| formula | case | functional | remark | result |
|---|---|---|---|---|
| CH3C(a) → CH3(a) + C(a) on the platinum (111) surface | - | harmonic transition-state theory on RPBE//rev-vdW-DF2 | - | base-10 logarithm of the forward reaction rate constant in s⁻¹ at 200 °C -7.7; base-10 logarithm of the forward reaction rate constant in s⁻¹ at 300 °C -4.0; base-10 logarithm of the forward reaction rate constant in s⁻¹ at 400 °C -1.4; log10 of the reverse reaction rate per site in s⁻¹ at unit coverages and 300 °C 4.0 |
| elementary step cyclo[C(C)CCHCHCH]_ads → CCHCHCHCC_ads at the Al/Sc-terminated Al3Sc(111) surface | - | harmonic transition-state theory on RPBE//rev-vdW-DF2 | - | base-10 logarithm of the forward reaction rate constant in s⁻¹ at 200 °C 8.7; base-10 logarithm of the forward reaction rate constant in s⁻¹ at 300 °C 9.6; base-10 logarithm of the forward reaction rate constant in s⁻¹ at 400 °C 10.3; base-10 logarithm of the reverse reaction rate constant in s⁻¹ at 300 °C 11.0 |
| elementary step CH3C(O)O* + O* → CH2C(O)O* + OH* on Mo(111) | - | harmonic transition-state theory on r2SCAN+rVV10//rev-vdW-DF2 | the same calculation in rev-vdW-DF2 missed its lab check on barriers | log10(kf/s⁻¹) at 200 °C, per site at unit coverages 6.1; log10(kf/s⁻¹) at 300 °C, per site at unit coverages 7.0; log10(kf/s⁻¹) at 400 °C, per site at unit coverages 7.7; log10 of the reverse reaction rate per site in s⁻¹ at unit coverages and 300 °C 9.4 |
| the reaction Ir(EtCp)(CO)2* → Ir(EtCp)(CO)* + CO* on Ir(111) | - | harmonic transition-state theory on optB88-vdW//rev-vdW-DF2 | the same calculation in rev-vdW-DF2 missed its lab check on barriers | base-10 logarithm of the forward reaction rate constant in s⁻¹ at 200 °C 11.0; base-10 logarithm of the forward reaction rate constant in s⁻¹ at 300 °C 11.3; base-10 logarithm of the forward reaction rate constant in s⁻¹ at 400 °C 11.6; log10 of the reverse reaction rate per site in s⁻¹ at unit coverages and 300 °C 5.4; log10 of the reactive uptake coefficient per gas-surface collision at T = 300 °C 0.0 |
| CH3CH2CH2_ads → CH3CHCH2_ads + H_ads on aluminum-terminated theta-phase CuAl2(001) | - | harmonic transition-state theory on optB88-vdW//rev-vdW-DF2 | the same calculation in rev-vdW-DF2 missed its lab check on barriers | base-10 logarithm of the forward reaction rate constant in s⁻¹ at 200 °C 2.9; base-10 logarithm of the forward reaction rate constant in s⁻¹ at 300 °C 4.6; base-10 logarithm of the forward reaction rate constant in s⁻¹ at 400 °C 5.9; log10 of the reverse reaction rate per site in s⁻¹ at unit coverages and 300 °C 5.6 |
| decomposition of surface-bound SiF3 to surface-bound SiF2 and fluorine adatom on Rh(111) | - | harmonic transition-state theory on rev-vdW-DF2 | this method missed its lab check on barriers | base-10 logarithm of the forward reaction rate constant in s⁻¹ at 200 °C -1.2; base-10 logarithm of the forward reaction rate constant in s⁻¹ at 300 °C 1.3; base-10 logarithm of the forward reaction rate constant in s⁻¹ at 400 °C 3.0; log10 of the reverse reaction rate per site in s⁻¹ at unit coverages and 300 °C 9.7 |
| Ru(PF3)5(a) → Ru(PF3)4(a) + PF3(a) on iodine-precovered ruthenium (0001) at 2.5 I nm⁻² | periodic surface cell of 1.59 square nanometres | harmonic transition-state theory on rev-vdW-DF2 | this method missed its lab check on clean surfaces' barriers; the layer has a lower arrangement that the search missed; the search may have missed a lower arrangement of the layer; the saddle is mainly another motion than the bond's breaking; may be too fast, as any rise to the separated fragments isn't counted; a reactant or product has no intact minimum; further bonds break past the saddle | base-10 logarithm of the forward reaction rate constant in s⁻¹ at 200 °C 5.5; base-10 logarithm of the forward reaction rate constant in s⁻¹ at 300 °C 6.5; base-10 logarithm of the forward reaction rate constant in s⁻¹ at 400 °C 7.2; base-10 logarithm of the reaction probability per incident gas molecule at 300 °C, if not blocked by the layer -6.0 |
| reaction tmeda* → CH3N(CH3)CH2CHN(CH3)CH3* + H* on Co(0001) | tmeda: tetramethylethylenediamine | harmonic transition-state theory on RPBE//rev-vdW-DF2 | the reactant is unbound in this method, so this means little | base-10 logarithm of the forward reaction rate constant in s⁻¹ at 200 °C 9.2; base-10 logarithm of the forward reaction rate constant in s⁻¹ at 300 °C 10.1; base-10 logarithm of the forward reaction rate constant in s⁻¹ at 400 °C 10.7 |
| surface reaction Ir(CH2CHCH2)(CH2CCH2)(a) → Ir(CH2CHCH2)(a) + CH2CCH2(a) over Si-terminated IrSi(011) (axes b < a < c) | - | harmonic transition-state theory on optB88-vdW//rev-vdW-DF2 | the same calculation in rev-vdW-DF2 missed its lab check on barriers | base-10 logarithm of the forward reaction rate constant in s⁻¹ at 200 °C 4.7; base-10 logarithm of the forward reaction rate constant in s⁻¹ at 300 °C 6.1; base-10 logarithm of the forward reaction rate constant in s⁻¹ at 400 °C 7.2; log10 of the reverse reaction rate per site in s⁻¹ at unit coverages and 300 °C 8.3 |
| surface step CH2OH(ads) → CHOH(ads) + H(ads) on CsCl-structured RuSi(110) with mixed Ru/Si termination | - | harmonic transition-state theory on rev-vdW-DF2 | this method missed its lab check on barriers | base-10 logarithm of the forward reaction rate constant in s⁻¹ at 200 °C 7.5; base-10 logarithm of the forward reaction rate constant in s⁻¹ at 300 °C 8.5; base-10 logarithm of the forward reaction rate constant in s⁻¹ at 400 °C 9.2; log10 of the reverse reaction rate per site in s⁻¹ at unit coverages and 300 °C 7.5 |
| C2H2* → CHC* + H* on the Al-terminated Al3Ti(110) surface | - | harmonic transition-state theory on r2SCAN+rVV10//rev-vdW-DF2 | the same calculation in rev-vdW-DF2 missed its lab check on barriers | base-10 logarithm of the forward reaction rate constant in s⁻¹ at 200 °C 3.9; base-10 logarithm of the forward reaction rate constant in s⁻¹ at 300 °C 5.6; base-10 logarithm of the forward reaction rate constant in s⁻¹ at 400 °C 6.8; log10 of the reverse reaction rate per site in s⁻¹ at unit coverages and 300 °C 9.8; log10 of the reactive uptake coefficient per gas-surface collision at T = 300 °C 0.0 |
| reaction HF* → F* + H* on Mo/N-terminated β-Mo2N(001) | - | harmonic transition-state theory on r2SCAN+rVV10//rev-vdW-DF2 | the same calculation in rev-vdW-DF2 missed its lab check on barriers | base-10 logarithm of the forward reaction rate constant in s⁻¹ at 200 °C 13.0; base-10 logarithm of the forward reaction rate constant in s⁻¹ at 300 °C 13.1; base-10 logarithm of the forward reaction rate constant in s⁻¹ at 400 °C 13.0; log10 of the reverse reaction rate per site in s⁻¹ at unit coverages and 300 °C -0.4; log10 of the reactive uptake coefficient per gas-surface collision at T = 300 °C 0.0 |
| the reaction Ru(Cp)* + H* → Ru* + CpH* on Al-terminated RuAl(100) | - | harmonic transition-state theory on rev-vdW-DF2 | this method missed its lab check on barriers; the path may rise further; only an estimate, as no saddle converged | log10(kf/s⁻¹) at 200 °C, per site at unit coverages -11.5; log10(kf/s⁻¹) at 300 °C, per site at unit coverages -7.0; log10(kf/s⁻¹) at 400 °C, per site at unit coverages -3.8; log10 of the reverse reaction rate per site in s⁻¹ at unit coverages and 300 °C 7.4 |
| SiH3OC(CH3)(CHC(CH3)(O))* → SiH2OC(CH3)(CHC(CH3)(O))* + H* on the Si-terminated PtSi(011) surface (b < a < c) | - | harmonic transition-state theory on r2SCAN+rVV10//rev-vdW-DF2 | the same calculation in rev-vdW-DF2 missed its lab check on barriers; a lower, chelated state may have been missed | base-10 logarithm of the forward reaction rate constant in s⁻¹ at 200 °C 9.0; base-10 logarithm of the forward reaction rate constant in s⁻¹ at 300 °C 9.5; base-10 logarithm of the forward reaction rate constant in s⁻¹ at 400 °C 9.9 |
| the reaction SiN(CH3)2* + H* → HN(CH3)2* + Si* on Ni/Si-terminated NiSi(111) | - | harmonic transition-state theory on optB88-vdW//rev-vdW-DF2 | the same calculation in rev-vdW-DF2 missed its lab check on barriers; the saddle is only one stage's, and another may be higher; a much lower path may exist; DFT didn't follow the whole path | log10(kf/s⁻¹) at 200 °C, per site at unit coverages -4.2; log10(kf/s⁻¹) at 300 °C, per site at unit coverages -1.0; log10(kf/s⁻¹) at 400 °C, per site at unit coverages 1.3; log10 of the reverse reaction rate per site in s⁻¹ at unit coverages and 300 °C -1.0 |
| reaction SiBr* → Br* + Si* on Si-terminated C49-TiSi2(021) (axes a < c < b) | - | harmonic transition-state theory on r2SCAN+rVV10//rev-vdW-DF2 | the same calculation in rev-vdW-DF2 missed its lab check on barriers | base-10 logarithm of the forward reaction rate constant in s⁻¹ at 200 °C 5.6; base-10 logarithm of the forward reaction rate constant in s⁻¹ at 300 °C 6.8; base-10 logarithm of the forward reaction rate constant in s⁻¹ at 400 °C 7.6; log10 of the reverse reaction rate per site in s⁻¹ at unit coverages and 300 °C 4.3 |
| COH* → CO* + H* on the Si-terminated Mo3Si(110) surface | - | harmonic transition-state theory on optB88-vdW//rev-vdW-DF2 | the same calculation in rev-vdW-DF2 missed its lab check on barriers | base-10 logarithm of the forward reaction rate constant in s⁻¹ at 200 °C 10.1; base-10 logarithm of the forward reaction rate constant in s⁻¹ at 300 °C 10.6; base-10 logarithm of the forward reaction rate constant in s⁻¹ at 400 °C 10.9; log10 of the reverse reaction rate per site in s⁻¹ at unit coverages and 300 °C 0.0 |
| CHCCH(ads) → CHC(ads) + CH(ads) on hexagonal MoSi2(10-11) (Si termination) | - | harmonic transition-state theory on optB88-vdW//rev-vdW-DF2 | the same calculation in rev-vdW-DF2 missed its lab check on barriers | base-10 logarithm of the forward reaction rate constant in s⁻¹ at 200 °C -5.8; base-10 logarithm of the forward reaction rate constant in s⁻¹ at 300 °C -2.4; base-10 logarithm of the forward reaction rate constant in s⁻¹ at 400 °C -0.1; log10 of the reverse reaction rate per site in s⁻¹ at unit coverages and 300 °C -0.6 |
| SiF2CH3* → SiFCH3* + F* on the Si-terminated NiSi2(111) surface | - | harmonic transition-state theory on optB88-vdW//rev-vdW-DF2 | the same calculation in rev-vdW-DF2 missed its lab check on barriers | base-10 logarithm of the forward reaction rate constant in s⁻¹ at 200 °C 1.8; base-10 logarithm of the forward reaction rate constant in s⁻¹ at 300 °C 3.6; base-10 logarithm of the forward reaction rate constant in s⁻¹ at 400 °C 4.9; log10 of the reverse reaction rate per site in s⁻¹ at unit coverages and 300 °C 6.6 |
| reaction step Ta(NH)Cl(ad) → Ta(HCl)N(ad) over ε-TaN(10-11) with nitrogen termination | - | harmonic transition-state theory on r2SCAN+rVV10//rev-vdW-DF2 | the same calculation in rev-vdW-DF2 missed its lab check on barriers; only an estimate, as no saddle converged | base-10 logarithm of the forward reaction rate constant in s⁻¹ at 200 °C -15.8; base-10 logarithm of the forward reaction rate constant in s⁻¹ at 300 °C -10.7; base-10 logarithm of the forward reaction rate constant in s⁻¹ at 400 °C -7.1; base-10 logarithm of the reverse reaction rate constant in s⁻¹ at 300 °C 10.4 |
| decomposition of surface-bound CHOH to surface-bound HCO and hydrogen adatom on W(110) | - | harmonic transition-state theory on RPBE//rev-vdW-DF2 | - | base-10 logarithm of the forward reaction rate constant in s⁻¹ at 200 °C 8.0; base-10 logarithm of the forward reaction rate constant in s⁻¹ at 300 °C 8.9; base-10 logarithm of the forward reaction rate constant in s⁻¹ at 400 °C 9.5; log10 of the reverse reaction rate per site in s⁻¹ at unit coverages and 300 °C -4.2 |
| surface reaction cyclo[CH2CH2CH2CH2CH2](ads) → cyclo[CH2CH2CH2CH2CH](ads) + H(ads) on MnP-type RhSi(011) (Si termination, b < a < c setting) | - | harmonic transition-state theory on RPBE//rev-vdW-DF2 | the reactant is unbound in this method, so this means little | base-10 logarithm of the forward reaction rate constant in s⁻¹ at 200 °C 0.5; base-10 logarithm of the forward reaction rate constant in s⁻¹ at 300 °C 2.5; base-10 logarithm of the forward reaction rate constant in s⁻¹ at 400 °C 4.0 |
| SiClF3* → SiF3* + Cl* on the Si-terminated TaSi2(10-12) surface | - | harmonic transition-state theory on r2SCAN+rVV10//rev-vdW-DF2 | the same calculation in rev-vdW-DF2 missed its lab check on barriers | base-10 logarithm of the forward reaction rate constant in s⁻¹ at 200 °C 6.2; base-10 logarithm of the forward reaction rate constant in s⁻¹ at 300 °C 7.2; base-10 logarithm of the forward reaction rate constant in s⁻¹ at 400 °C 7.9; log10 of the reverse reaction rate per site in s⁻¹ at unit coverages and 300 °C -0.2; log10 of the reactive uptake coefficient per gas-surface collision at T = 300 °C -6.1 |